{"formula": "Pd_3 on O-terminated TiN(111), O filling every site of the next N layer", "case": "lowest form found, unreacted with the surface", "xc": "r²SCAN+rVV10", "remark": "this method missed its lab check; this method wrongly makes the bulk metal magnetic; an idealized termination", "energy per atom relative to the bulk metal [eV]": 2.27}
{"formula": "a 6-atom Mg cluster on α-cristobalite SiO2(101) with 2.4 OSiMe3 and 2.4 OH per nm²", "case": "lowest form found, unreacted with the surface", "xc": "PBEsol", "remark": "the same calculation in r2SCAN+rVV10 missed its lab check; may include a change of the surface itself; an atom lies within the surface; rests on an intact structure that is metastable against reacting with the surface", "energy per atom relative to the bulk metal [eV]": 1.14, "average binding energy per atom of the supported cluster, free-atom reference (positive = bound) [eV]": 0.57, "dissociation energy into adsorbed 3-atom and 3-atom clusters [eV]": 1.24}